Calculated properties

ordered ZrS0.5Se1.5 (space group P3m1)
functional: PET-OMat-S (machine-learned potential)
remark: doubtful: it includes the strain energy of another functional's geometry
formation enthalpy: -1.2 eV/atom

Sr2TiRuO6 (space group I4/m)
functional: SevenNet-l3i5 (machine-learned potential)
formation enthalpy: -2.5 eV/atom